Calculated properties

PBEsol run on Cr2Rh3Pt4 [C2/m], (001) surface, 7.6 Å film (remark: not the ground state) finished: density of states within about 0.2 eV of the Fermi level = 1.629 states/eV per atom, spin polarisation near the Fermi level = 18.02 %, largest spin moment on one atom = 2.023 μB
HSE06 run on MnP-type FeAs, (0 0 1) slab, 8.9 Å film (remark: not the ground state) finished: density of states within about 0.2 eV of the Fermi level = 0.197 states/eV per atom, spin polarisation near the Fermi level = 56.45 %, largest spin moment on one atom = 2.885 μB
r2SCAN+SOC run on LiTl [Pm-3m], (1 1 0) slab, 21.7 Å film (remark: doubtful) finished: density of states within about 0.2 eV of the Fermi level = 0.271 states/eV per atom
HSE06 run on BaAu [Pnma], (1 0 0) slab, 4.1 Å film (remark: doubtful) finished: density of states within about 0.2 eV of the Fermi level = 1.255 states/eV per atom
N12-SX run on TiZn3 [P63/mmc], (0001) slab, 4.3 Å film finished: density of states within about 0.2 eV of the Fermi level = 0.521 states/eV per atom
r2SCAN run on PtIn2 [I4/mcm], (101) surface, 4.2 Å film finished: density of states within about 0.2 eV of the Fermi level = 0.606 states/eV per atom
PBEsol run on MgZr [P4/nmm] finished: density of states within about 0.2 eV of the Fermi level = 0.696 states/eV per atom, mean Fermi velocity = 3.593 10⁵ m/s
LDA run on V2Co2Zn [P4/mbm], (101) surface, 9.9 Å film finished: density of states within about 0.2 eV of the Fermi level = 1.079 states/eV per atom
PBEsol run on SrSnS2F [P4/nmm], (100) surface, 3.9 Å film finished: density of states within about 0.2 eV of the Fermi level = 0.700 states/eV per atom
HISS run on RuRh3 [P63/mmc] finished: density of states within about 0.2 eV of the Fermi level = 1.106 states/eV per atom
r2SCAN run on Fe4CoPd2Ni [P4mm] finished: density of states within about 0.2 eV of the Fermi level = 0.618 states/eV per atom, spin polarisation near the Fermi level = -58.15 %, largest spin moment on one atom = 3.191 μB
r2SCAN run on TaNb4Ga3 [I4/mcm], (1 0 1) slab, 9.1 Å film (remark: doubtful: the average over energy may be far from the value at the Fermi level itself, and can even change the other way) finished: density of states within about 0.2 eV of the Fermi level = 0.817 states/eV per atom
PBEsol run on ZrTaAg [P4/nmm] finished: density of states within about 0.2 eV of the Fermi level = 0.886 states/eV per atom, shear modulus (Hill average) = 53.05 GPa, Young's modulus (Hill average) = 141.7 GPa, elastic constant C11 = 194.8 GPa, elastic constant C12 = 116.4 GPa, elastic constant C13 = 121.4 GPa
r2SCAN+SOC run on Ta2NbW5 [I4/mmm] finished: density of states within about 0.2 eV of the Fermi level = 0.429 states/eV per atom
HSE12s run on MoCu5 [P4/mmm], (1 1 0) slab, 3.6 Å film finished: density of states within about 0.2 eV of the Fermi level = 0.422 states/eV per atom
HISS run on Ti2Cr2C3N [R-3m] finished: density of states within about 0.2 eV of the Fermi level = 0.298 states/eV per atom